Calculated properties

Re4TcC3 in P-6m2 was studied in DFT (PBEsol), where its G-modulus equals 272 GPa and its E-modulus equals 672 GPa.
the Mn-Al-Pb compound Mn₁₂Al₁₄Pb₃ in P4/mmm was studied in r2SCAN meta-GGA, where its G-modulus equals 42 GPa and its E-modulus equals 105 GPa.